DFT results

According to hybrid DFT (HSE06), AlPd5Mg2 (Pbam, no. 55) (remark: doubtful: it includes the strain energy of another functional's geometry) has a formation energy of -0.9 eV/atom. At the LDA+U level, VKS2O8 (R-3, no. 148) shows a largest spin moment on one atom of 1.877 μB. At the DFT (LDA) level, a neutral argon interstitial (Ar_i) in Ca5P3H (P63/mcm, no. 193) (36 atoms per supercell, pure elements as reference) (remark: doubtful: it includes the strain energy of another functional's geometry) shows a formation energy of 2.8 eV. According to PET-OMAD-S (machine-learned potential), the (100) surface of YRh2B2C (I4/mmm) (9.4 Å film) has a surface energy of 2.0 J/m2. At the DFT-PBEsol level, the (10-10) surface plane of Sn2Ga3PtCa3 (P-62m, no. 189) (d_slab = 12.5 Å) shows a density of states within about 0.2 eV of the Fermi level of 0.500 states/eV per atom. According to r2SCAN+rVV10, CrTi3ZrC5 (R3m, no. 160) has a density of states within about 0.4 eV of the Fermi level of 0.336 states/eV per atom. According to r2SCAN+rVV10, the neutral hafnium vacancy (VHf) (next to 2 S and 4 Se) in ordered Hf0.5Zr0.5SSe (P2/m, no. 10) (24 atoms per supercell, pure elements as reference) (remark: doubtful: it includes the strain energy of another functional's geometry) has a formation energy of 7.9 eV. According to DFT-PBEsol, NiCo (Pnma, no. 62) has a volume of 10 Å³/atom. At the DFT (r2SCAN) level, P substituting for S (site 3 of 4) in KYGeS4 (P21) (1 in 16) shows a net spin moment of the cell of 1 μB and a largest spin moment on one atom of 0.364 μB. According to DFT-PBEsol, Ga2Co3Fe (P4/mmm, no. 123) has a density of states within about 0.2 eV of the Fermi level of 0.462 states/eV per atom, a spin polarisation near the Fermi level of 14.41 %, a shear modulus (Hill average) of 85.10 GPa, a Young's modulus (Hill average) of 224.2 GPa, an elastic constant C11 of 264.3 GPa and an elastic constant C12 of 180.4 GPa. According to PET-OMat-S (machine-learned potential), the (101) surface of PdAuIn4 (P4/mmm) (7.4 Å film) has a surface energy of 0.5 J/m2. At the PET-MAD-S 1.6 (machine-learned potential) level, the (1 0 0) surface plane of SnFr2I4 (I4/mmm, no. 139) (d_slab = 15.3 Å) shows a surface energy of 0.1 J/m2.